* short-circuited Mo(110)/Pca2_1-Hf0.5Zr0.5O2(001)/Mo(110) heterostructure, 8 cation planes thick, ordered alloy, bcc Mo strained to fit the film, abrupt single-domain model, polarization counted from cubic fluorite, polarized from bottom to top, with one added H atom between cation planes 2 and 3 from the bottom, one per 79 Å², neutral cell, planes counted from the interface that the polarization points away from: r2SCAN+rVV10 (remark: not checked against measurements) plane-resolved DOS at E = EF in cation plane no. 1 0.11 per eV per cation, plane-resolved DOS at E = EF in cation plane no. 2 0.0077 per eV per cation, plane-resolved DOS at E = EF in cation plane no. 3 0.00043 per eV per cation, plane-resolved DOS at E = EF in cation plane no. 4 3.6e-05 per eV per cation, plane-resolved DOS at E = EF in cation plane no. 5 5.6e-05 per eV per cation, plane-resolved DOS at E = EF in cation plane no. 6 0.00069 per eV per cation